Simulation summary

Q: What does r²SCAN give for TiCuGa (space group P63/mmc)?
A: The mean Bader charge (Ti) is 1.28 e, the mean Bader charge (Cu) is -0.72 e and the mean Bader charge (Ga) is -0.56 e.

Task: estimate the r²SCAN result for La$_{2}$MnIr$_{2}$ (space group Immm, No. 71).
Answer: mean Bader charge (La) 1.38 e, mean Bader charge (Mn) 0.41 e and mean Bader charge (Ir) -1.58 e

Q: What does r²SCAN give for Ti$_{6}$ZnSe$_{2}$ (space group P$\bar{6}$2m, No. 189)?
A: The mean Bader charge (Ti) is 0.89 e, the mean Bader charge (Zn) is -1.88 e and the mean Bader charge (Se) is -1.74 e.

Q: What does r2SCAN+U give for Fr$_{2}$Pu$_{3}$O$_{8}$(TeO$_{3}$)$_{2}$ (space group P$\bar{1}$, No. 2)?
A: The mean Bader charge (Fr) is 0.93 e, the mean Bader charge (Pu) is 2.76 e, the mean Bader charge (Te) is 2.33 e and the mean Bader charge (O) is -1.06 e.

Q: What does r²SCAN give for LaTiAsO$_{2}$ (space group Cmcm, No. 63)?
A: The mean Bader charge (La) is 2.08 e, the mean Bader charge (Ti) is 1.86 e, the mean Bader charge (As) is -1.33 e and the mean Bader charge (O) is -1.31 e.

Task: estimate the r²SCAN result for calcium monosilicide (CaSi) (space group Cmcm, No. 63).
Answer: mean Bader charge (Ca) 1.33 e and mean Bader charge (Si) -1.33 e

Task: estimate the r2SCAN+rVV10 result for Sr$_{2}$ZnBiSb (space group Cmc2$_{1}$, No. 36).
Answer: mean Bader charge (Sr) 1.39 e, mean Bader charge (Zn) 0.13 e, mean Bader charge (Bi) -1.41 e and mean Bader charge (Sb) -1.50 e

Q: What does r²SCAN give for NiZnGe (space group I4/mmm, No. 139)?
A: The mean Bader charge (Ni) is -0.39 e, the mean Bader charge (Zn) is 0.24 e and the mean Bader charge (Ge) is 0.15 e.

Task: estimate the r²SCAN result for Ba$_{3}$PdZn$_{3}$ (space group C2/m, No. 12).
Answer: mean Bader charge (Ba) 1.06 e, mean Bader charge (Pd) -1.11 e and mean Bader charge (Zn) -0.69 e

Q: What does r²SCAN give for Sc$_{3}$Rh$_{2}$Ga (space group P4/mmm, No. 123)?
A: The mean Bader charge (Sc) is 1.53 e, the mean Bader charge (Rh) is -1.68 e and the mean Bader charge (Ga) is -1.24 e.

Q: What does r²SCAN give for Sc$_{3}$Cu$_{2}$Ag (space group P4/mmm, No. 123)?
A: The mean Bader charge (Sc) is 1.50 e, the mean Bader charge (Cu) is -1.54 e and the mean Bader charge (Ag) is -1.43 e.

Q: What does r2SCAN+U give for Pu(HSO4)2(SO4) (space group P-1)?
A: The mean Bader charge (Pu) is 2.81 e, the mean Bader charge (H) is 0.67 e, the mean Bader charge (S) is 4.12 e and the mean Bader charge (O) is -1.38 e.